Simulation summary

| Crystal | Symmetry | Case | Method | Remark | Formation enthalpy [eV] |
|---|---|---|---|---|---|
| Sc4CdZnO8 | F-43m | neutral Zn-on-Sc antisite, 28-atom supercell, elemental reference states | LDA | doubtful: it includes the strain energy of another functional's geometry | 7.54 |
| W3VS5Se3 | Pm | neutral W-site vacancy (site 3 of 3), 24-atom supercell, elemental reference states | r²SCAN+rVV10+SOC | doubtful: it includes the strain energy of another functional's geometry | 5.36 |
| Ag2CdP2S6 | - | neutral P-on-Ag antisite in a sheet, 33-atom supercell, elemental reference states | GGA-PBEsol | - | 2.14 |
| TiV2WSi8 | P2 | neutral Si-site vacancy (site 1 of 8), 36-atom supercell, elemental reference states | SOGGA | doubtful: it includes the strain energy of another functional's geometry | 2.28 |